First-principles data

Within r²SCAN, an In atom (bonded to 6 O at 2.15 to 2.34 Å) in amorphous oxide of In and Zn in the atomic ratio 2:1 (undefected host, quenched structure no. 2) (remark: such values missed their lab check, which had only other elements; a learned potential made the glass) is found to have a quadrupole coupling C_Q of ¹¹⁵In of -137 MHz and a field-gradient asymmetry η of 0.73. Within LAK on r2SCAN geometries, an In atom (bonded to 5 O; 3.86 Å from the defect) at an O vacancy holding one H (charge -1; as H on metal; the missing O was bonded to 1 Ga and 2 Zn; nearest metals Zn at 2.0 Å, Zn at 2.0 Å, Ga at 2.1 Å, In at 2.6 Å and Ga at 3.3 Å) in amorphous indium gallium zinc oxide with an atomic ratio of In:Ga:Zn = 5:1:3 (remark: such values missed their lab check, which had only other elements; a learned potential made the glass; metals trap two of the electrons, and in HSE06 such forms are almost never as stable as charge +1) is found to have a quadrupole coupling C_Q of ¹¹⁵In of -155 MHz. An In atom (bonded to 6 O; 4.00 Å from the defect) at an O vacancy holding two H (charge +2; as one H on metal and a hydroxyl; the missing O was bonded to 3 In and 1 Zn; nearest metals Zn at 1.9 Å, In at 2.0 Å, In at 2.3 Å, In at 2.9 Å and Zn at 3.7 Å) in amorphous indium gallium zinc oxide with an atomic ratio of In:Ga:Zn = 1:1:2 was studied in r²SCAN (remark: such values missed their lab check, which had only other elements; a learned potential made the glass), where its quadrupole coupling C_Q of ¹¹⁵In equals 192 MHz and its field-gradient asymmetry η equals 0.78. Within HSE06 on r2SCAN geometries, an In atom (bonded to 5 O at 2.07 to 2.25 Å) in amorphous In-Ga-Zn oxide (In:Ga:Zn = 4:2:3) (defect-free, quenched sample 4) (remark: such values missed their lab check, which had only other elements; a learned potential made the glass; the sign means little, as η is near 1) is found to have a quadrupole coupling C_Q of ¹¹⁵In of 109 MHz. Within r²SCAN, an In atom (bonded to 5 O and 1 H; to 5 O without the defect; 2.13 Å from the defect) at an O vacancy holding two H (charge 0; as two H on metals; the missing O was bonded to 1 In, 1 Ga and 1 Zn; nearest metals Zn at 1.9 Å, Ga at 1.9 Å, In at 2.3 Å, Zn at 3.4 Å and Zn at 3.5 Å) in amorphous In-Ga-Zn oxide (In:Ga:Zn = 5:1:6) (remark: such values missed their lab check, which had only other elements; a learned potential made the glass) is found to have a quadrupole coupling C_Q of ¹¹⁵In of -172 MHz and a field-gradient asymmetry η of 0.49. Within r²SCAN, an In atom (bonded to 5 O and 1 H; to 5 O without the defect; 1.87 Å from the defect) at interstitial H (charge -1; as H on metal; nearest metals Zn at 1.7 Å, In at 1.9 Å, Zn at 2.6 Å, Zn at 2.8 Å and Zn at 3.2 Å) in amorphous oxide of In and Zn in the atomic ratio 1:3 (remark: such values missed their lab check, which had only other elements; a learned potential made the glass; usually not the lowest form at this charge) is found to have a quadrupole coupling C_Q of ¹¹⁵In of 202 MHz and a field-gradient asymmetry η of 0.54. An In atom (bonded to 6 O; to 5 O without the defect; 3.64 Å from the defect) at an O vacancy (charge +2; the missing O was bonded to 3 In and 1 Zn; nearest metals Zn at 2.5 Å, In at 2.6 Å, In at 2.7 Å, In at 2.7 Å and In at 3.0 Å) in amorphous oxide of In and Zn in the atomic ratio 5:1 was studied in LAK on r2SCAN geometries (remark: such values missed their lab check, which had only other elements; a learned potential made the glass), where its quadrupole coupling C_Q of ¹¹⁵In equals 142 MHz. An In atom (bonded to 6 O; 3.06 Å from the defect) at interstitial H (charge -1; as H on metal; nearest metals In at 1.9 Å, Ga at 2.4 Å, In at 2.6 Å, Ga at 2.9 Å and In at 3.0 Å) in amorphous oxide of In and Ga in the atomic ratio 2:1 was studied in r²SCAN (remark: such values missed their lab check, which had only other elements; a learned potential made the glass; usually not the lowest form at this charge), where its quadrupole coupling C_Q of ¹¹⁵In equals -349 MHz and its field-gradient asymmetry η equals 0.31. An In atom (bonded to 4 O; to 5 O without the defect; 3.44 Å from the defect) at interstitial H (charge -1; as a hydroxyl; nearest metals Zn at 2.7 Å, In at 2.7 Å, Ga at 3.0 Å, Ga at 3.1 Å and In at 3.2 Å) in amorphous InGaZnO4 of low density (5.24 g/cm³) was studied in LAK on r2SCAN geometries (remark: such values missed their lab check, which had only other elements; a learned potential made the glass; metals trap two of the electrons, and in HSE06 such forms are almost never as stable as charge +1; includes a lasting rearrangement of the glass), where its quadrupole coupling C_Q of ¹¹⁵In equals 264 MHz. Within r²SCAN, an In atom (bonded to 6 O at 2.12 to 2.40 Å) in In$_2$O$_3$ in the amorphous phase (undefected host, quenched structure no. 4) (remark: such values missed their lab check, which had only other elements; a learned potential made the glass) is found to have a quadrupole coupling C_Q of ¹¹⁵In of 274 MHz and a field-gradient asymmetry η of 0.30. Within r²SCAN, an In atom (bonded to 4 O and 1 H; to 5 O without the defect; 1.97 Å from the defect) at interstitial H (charge -1; as H on metal; nearest metals In at 1.8 Å, In at 2.0 Å, Ga at 2.4 Å, In at 2.9 Å and In at 3.5 Å) in amorphous oxide of In and Ga in the atomic ratio 3:1 (remark: such values missed their lab check, which had only other elements; a learned potential made the glass; usually not the lowest form at this charge; includes a lasting rearrangement of the glass) is found to have a quadrupole coupling C_Q of ¹¹⁵In of 362 MHz and a field-gradient asymmetry η of 0.26. Within r²SCAN, an In atom (bonded to 6 O; 2.99 Å from the defect) at interstitial H (charge +1; as a hydroxyl; nearest metals Ga at 2.4 Å, Zn at 2.7 Å, In at 2.7 Å, Ga at 2.8 Å and In at 3.0 Å) in amorphous indium gallium zinc oxide with an atomic ratio of In:Ga:Zn = 1:2:1 (remark: such values missed their lab check, which had only other elements; a learned potential made the glass) is found to have a quadrupole coupling C_Q of ¹¹⁵In of 134 MHz and a field-gradient asymmetry η of 0.31. Within r2SCAN with semicore states, an In atom (bonded to 5 O at 2.07 to 2.34 Å) in amorphous indium gallium zinc oxide with an atomic ratio of In:Ga:Zn = 3:1:2 (undefected host, quenched structure no. 6) (remark: such values missed their lab check, which had only other elements; a learned potential made the glass; the sign means little, as η is near 1) is found to have a quadrupole coupling C_Q of ¹¹⁵In of 204 MHz. Within r²SCAN, an In atom (with a share of the trapped electrons; neighbours O at 2.08, 2.09 and 2.17 Å; nearest metal Zn at 2.86 Å; 1.47 Å from the defect) at an O vacancy (charge 0; the missing O was bonded to 1 In, 1 Ga and 2 Zn; nearest metals In at 1.5 Å, Ga at 1.8 Å, Zn at 1.8 Å, Zn at 2.8 Å and Ga at 3.7 Å) in amorphous indium gallium zinc oxide with an atomic ratio of In:Ga:Zn = 2:1:1 (remark: such values missed their lab check, which had only other elements; a learned potential made the glass) is found to have a quadrupole coupling C_Q of ¹¹⁵In of 285 MHz and a field-gradient asymmetry η of 0.49. Within r²SCAN, an In atom (with a share of the trapped electrons; neighbours O at 2.05, 2.10, 2.17 and 2.28 Å; nearest metal In at 2.76 Å; 2.39 Å from the defect) at an O vacancy holding one H (charge -1; as H on metal; the missing O was bonded to 1 In and 2 Zn; nearest metals Zn at 1.9 Å, Zn at 2.2 Å, In at 2.4 Å, In at 2.8 Å and Zn at 3.1 Å) in amorphous indium gallium zinc oxide with an atomic ratio of In:Ga:Zn = 2:1:3 (remark: such values missed their lab check, which had only other elements; a learned potential made the glass; it may ionize in a larger cell; metals trap two of the electrons, and in HSE06 such forms are almost never as stable as charge +1) is found to have a quadrupole coupling C_Q of ¹¹⁵In of 304 MHz and a field-gradient asymmetry η of 0.57. An In atom (bonded to 5 O; 3.65 Å from the defect) at an O vacancy holding one H (charge -1; as H on metal; the missing O was bonded to 1 In, 1 Ga and 2 Zn; nearest metals Ga at 1.5 Å, In at 1.9 Å, Zn at 2.2 Å, In at 3.0 Å and In at 3.6 Å) in amorphous In-Ga-Zn oxide (In:Ga:Zn = 2:1:2) was studied in LAK on r2SCAN geometries (remark: such values missed their lab check, which had only other elements; a learned potential made the glass; metals trap two of the electrons, and in HSE06 such forms are almost never as stable as charge +1), where its quadrupole coupling C_Q of ¹¹⁵In equals 254 MHz. Within r²SCAN, an In atom (bonded to 4 O; 3.87 Å from the defect) at an O vacancy holding one H (charge +1; as H on metal; the missing O was bonded to 2 In and 1 Ga; nearest metals In at 1.8 Å, In at 2.0 Å, Ga at 2.8 Å, In at 3.6 Å and Ga at 3.7 Å) in amorphous oxide of In and Ga in the atomic ratio 1:1 (remark: such values missed their lab check, which had only other elements; a learned potential made the glass; includes a lasting rearrangement of the glass; the sign means little, as η is near 1) is found to have a quadrupole coupling C_Q of ¹¹⁵In of -285 MHz and a field-gradient asymmetry η of 0.95. Within r²SCAN, an In atom (bonded to 5 O at 2.05 to 2.30 Å) in amorphous indium gallium zinc oxide with an atomic ratio of In:Ga:Zn = 2:2:1 (undefected host, quenched structure no. 7) (remark: such values missed their lab check, which had only other elements; a learned potential made the glass) is found to have a quadrupole coupling C_Q of ¹¹⁵In of -384 MHz and a field-gradient asymmetry η of 0.10. An In atom (bonded to 5 O; 3.84 Å from the defect) at an O vacancy holding one H (charge +1; as H on metal; the missing O was bonded to 3 In and 1 Zn; nearest metals Zn at 2.1 Å, In at 2.1 Å, In at 2.6 Å, In at 3.1 Å and In at 3.2 Å) in amorphous In-Zn oxide (In:Zn = 1:2) was studied in r²SCAN (remark: such values missed their lab check, which had only other elements; a learned potential made the glass; the sign means little, as η is near 1), where its quadrupole coupling C_Q of ¹¹⁵In equals -173 MHz and its field-gradient asymmetry η equals 0.95. An In atom (bonded to 5 O; to 6 O without the defect; 2.35 Å from the defect) at an O vacancy (charge 0; the missing O was bonded to 4 In; nearest metals In at 1.7 Å, In at 1.9 Å, In at 2.4 Å, In at 2.7 Å and In at 3.5 Å) in amorphous indium gallium zinc oxide with an atomic ratio of In:Ga:Zn = 4:1:1 was studied in LAK on r2SCAN geometries (remark: such values missed their lab check, which had only other elements; a learned potential made the glass), where its quadrupole coupling C_Q of ¹¹⁵In equals -120 MHz. An In atom (bonded to 6 O; 3.38 Å from the defect) at interstitial H (charge -1; as a hydroxyl; nearest metals In at 2.4 Å, In at 2.5 Å, In at 2.9 Å, Ga at 2.9 Å and Ga at 3.3 Å) in amorphous indium gallium zinc oxide with an atomic ratio of In:Ga:Zn = 3:1:1 was studied in HSE06 on r2SCAN geometries (remark: such values missed their lab check, which had only other elements; a learned potential made the glass; metals trap two of the electrons, and in HSE06 such forms are almost never as stable as charge +1), where its quadrupole coupling C_Q of ¹¹⁵In equals 192 MHz. Within r²SCAN, an In atom (bonded to 5 O; 3.74 Å from the defect) at an O vacancy (charge +2; the missing O was bonded to 1 In, 1 Ga and 1 Zn; nearest metals In at 2.3 Å, Zn at 2.5 Å, Ga at 2.7 Å, In at 3.4 Å and In at 3.5 Å) in amorphous indium gallium zinc oxide with an atomic ratio of In:Ga:Zn = 1:1:4 (remark: such values missed their lab check, which had only other elements; a learned potential made the glass) is found to have a quadrupole coupling C_Q of ¹¹⁵In of -150 MHz and a field-gradient asymmetry η of 0.68. An In atom (bonded to 5 O; 3.60 Å from the defect) at interstitial H (charge -1; as H on metal; nearest metals In at 1.9 Å, In at 2.3 Å, In at 2.9 Å, Ga at 3.1 Å and Ga at 3.4 Å) in amorphous indium gallium zinc oxide with an atomic ratio of In:Ga:Zn = 10:1:1 was studied in HSE06 on r2SCAN geometries (remark: such values missed their lab check, which had only other elements; a learned potential made the glass; usually not the lowest form at this charge), where its quadrupole coupling C_Q of ¹¹⁵In equals 257 MHz. An In atom (bonded to 5 O; to 6 O without the defect; 2.17 Å from the defect) at an O vacancy (charge 0; the missing O was bonded to 1 In and 3 Zn; nearest metals Zn at 1.7 Å, Zn at 1.8 Å, Zn at 2.1 Å, In at 2.2 Å and Zn at 2.9 Å) in amorphous oxide of In and Zn in the atomic ratio 1:5 was studied in HSE06 on r2SCAN geometries (remark: such values missed their lab check, which had only other elements; a learned potential made the glass; it may ionize in a larger cell; the sign means little, as η is near 1), where its quadrupole coupling C_Q of ¹¹⁵In equals -141 MHz.